{"formula": "trigonal TiPt3Zn2", "sg": "P-3m1, trigonal", "xc": "r2SCAN", "spectral width of the hyperbolic regime [eV]": 0.00, "interband ε_2 averaged over 800–2500 nm": 40}